Crystal	Space group	System	Theory	Remark	Result
Rh	Fm-3m	solute W on the (111) surface, unreconstructed, with the B step (close-packed, with a triangular microfacet), on the vicinal (332) surface with terraces 12.3 Å wide, one W per 8.0 Å of step, with W as an adatom on the terrace, in an hcp hollow	RPBE on rescaled PBEsol geometries	-	magnetic moment on the W atom 0.0 Bohr magnetons
bare monoclinic HfO2(001)	-	C atom (bonded to H, 2 C and Co; one of 5 alike) of intact adsorbed CoCp(CO)2, coverage 0.95 per nm²	HSE06 ΔSCF on r2SCAN+rVV10 geometries	not checked against measurements; the surface is metastable, as it has a lower form; a bond of the surface opens; less sure, as electrons probably drifted into a level that the hole pulls down	core-level C 1s binding-energy shift (relative to C bonded to H, 2 C and Co in gaseous CoCp(CO)2) -0.86 eV
first intermediate in the aqueous cleavage of the Si-Si bond of SiF3-SiH2CH3 (a cluster model of carbon-doped silicon) by water	-	3 further explicit waters, in pure water, associative path; at this point: adduct	ωB97M-V/SMD//B3LYP-D4	-	Wiberg index of the scissile Si–Si bond to the leaving group 0.89; IAO net charge q(Si) of the central atom 1.64 e; leaving-silicon IAO charge 0.53 e; Si-O Wiberg bond order (new bond) 0.56
one adsorbed Ir atom on the bare (100) surface of ZrN	-	-	rev-vdW-DF2	the same calculation in r2SCAN+rVV10 missed its lab check on metal adatoms; the program warned about an electronic state	energy of adsorption from the free atom (negative for stable adsorption) -5.809 eV
the reaction WBr5* + H* → WBr4* + HBr* on Si-terminated tetragonal WSi2(112) precovered with 7.2 H per nm²	-	1.24 nm² cell	RPBE//rev-vdW-DF2	the layer rearranges into a higher form than its reference, and a lower one may exist; the barrier may be too high, as the path starts above the reactants' lowest state	energy barrier measured from the isolated adsorbed reactants 2.10 eV
sapphire (Al₂O₃)	-	Ag substituting for Al, charge -1, spin 1/2, about C1 symmetry, nucleus: O with 3 Al at 1.83 to 1.97 Å and 1 Ag at 2.17 Å, 2.17 Å from the atom with the most spin	HSE	-	p-projected spin magnetization within the atom's PAW sphere 0.117 electrons
BPSG with an atomic ratio B:P:Si = 3:2:14 (modeled as Si₂₈B₆P₄O₇₅)	-	reaction P-O + CH3OH → P-OCH3 + H-O of one molecule with one P-O bond, at one 1.56 Å bond chosen for a low-energy saddle point, where the P under attack has 4 O neighbours and the leaving O has 1 P and 1 Si, its other bond lying at 147° to this one	r2SCAN+rVV10	not checked against measurements; the glass is a bond-switching model	E(pre-reaction complex) − E(empty glass) − E(free molecule) -0.65 eV
grain-boundary diffusion of H along the Σ11 (113)[1-10] symmetric tilt boundary of fcc Cu	-	-	r²SCAN	this method missed its lab check	activation enthalpy of diffusion in the [1-10] direction, including any defect formation enthalpy 0.29 eV; activation enthalpy of diffusion in the [33-2] direction, including any defect formation enthalpy 0.34 eV; minimum activation energy over directions, referenced to bulk diffusion -0.07 eV; minimum Qgb plus segregation energy, relative to lattice diffusion -0.18 eV
Lu₂Ni₂In	No. 65	axes labelled so that a is shorter than b	r²SCAN	not checked against measurements	electron-phonon coupling strength λ 0.264; transport e-ph coupling strength in the a direction, λtr,a 0.274; λtr (∥ b) 0.250; λtr along the c axis 0.317; ω_log 12.4 meV
α-cristobalite SiO2(101) with 4.9 NH2 per nm²	-	etch step (*O)3Si(NH2) + HCl(g) → (*O)2SiCl(NH2) + *OH (HCl breaking the Si-O back bond), 1.63 nm² cell	r2SCAN+rVV10	the surface is metastable, as it has a lower form; charges from the smooth valence density	transition-state Bader charge summed over all atoms of the incoming gas -0.09 e; Bader charge summed over all atoms from the incoming gas in the adsorbed-product configuration -0.12 e
oxygen vacancy near the a-La₂O₃/a-SiO₂ interface	-	5.9 Å into the amorphous SiO2 from interface 1, total charge 0, reaction: Si-Si + HF → Si-F + H-Si	HISS	one path at one site in one model; an end point may not be fully relaxed; not checked against measurements	initial-state energy relative to the isolated neutral site and gas-phase HF -0.15 eV; ETS relative to neutral site + HF(g) 0.98 eV; energy of the reaction-path end point relative to the neutral site and HF at infinite separation -1.98 eV
H_fcc/Ru(0001) at θ_H = 1	-	Cl atom (bonded to In; one of 3 alike) of intact adsorbed InCl3, adsorbed at a surface density of 0.99 × 10¹⁴ per cm²	RPBE ΔSCF on r2SCAN+rVV10 geometries	not checked against measurements	Cl 2p3/2 BE shift (after adding the work function of the surface without adsorbates, reference: Cl attached to In in InCl₃ vapor) -3.56 eV